With r2SCAN+D3(BJ), we obtain for the (11-20) surface plane of AgInSn (space group P3m1) (slab thickness = 6.9 Å) (remark: doubtful: it includes the strain energy of another functional's geometry) a surface formation energy of 0.6 J/m².